Computed values

According to HSE06 on r2SCAN geometries, a Ga atom (bonded to 4 O; 3.96 Å from the defect) at an O vacancy (charge 0; the missing O was bonded to 2 Ga and 1 Zn; nearest metals Ga at 1.4 Å, Ga at 1.6 Å, Zn at 2.3 Å, Ga at 2.8 Å and Ga at 3.2 Å) in amorphous Ga-Zn oxide (Ga:Zn = 5:1) (remark: such values missed their lab check; a learned potential made the glass) has a quadrupole coupling C_Q of ⁷¹Ga of -24.6 MHz. According to r²SCAN, a Ga atom (bonded to 4 O; to 5 O without the defect; 3.47 Å from the defect) at an O vacancy holding one H (charge -1; as H on metal; the missing O was bonded to 3 In and 1 Zn; nearest metals In at 2.1 Å, In at 2.1 Å, In at 2.4 Å, Zn at 2.4 Å and Zn at 3.0 Å) in InGaZnO4 with an amorphous structure (remark: such values missed their lab check; a learned potential made the glass; it may ionize in a larger cell; metals trap two of the electrons, and in HSE06 such forms are almost never as stable as charge +1) has a quadrupole coupling C_Q of ⁷¹Ga of -24.4 MHz and a field-gradient asymmetry η of 0.75.